Computed values

- TlTeS [No. 1], under biaxial strain of +0.75% in the (001) plane: MS1 mean atomic volume 33.0 Å³ per atom